MACE-MPA-0 (machine-learned potential) run on TaGeSi [I4mm] finished: atomic volume = 15.5 Å³/atom
MACE-MPA-0+D3(BJ) (machine-learned potential) run on Ga2TeSe [P3m1, #156] finished: atomic volume = 26.9 Å³/atom
r2SCAN meta-GGA run on In2Al3Sb5 [Imm2] finished: atomic volume = 31.7 Å³/atom
DFT (PBEsol) run on MnNbP2 [P-3m1] finished: atomic volume = 13.9 Å³/atom
DFT (PBE) run on HgZnBiBr [P3m1, #156] finished: atomic volume = 35.4 Å³/atom
EAM (force field) run on FeAg [P4/mmm, #123] finished: atomic volume = 15.0 Å³/atom
DFT (PBEsol) run on SnSi7 [R3, #146] finished: atomic volume = 19.3 Å³/atom
DFT (PBE) run on HfZrO4 [P21/m] finished: atomic volume = 11.4 Å³/atom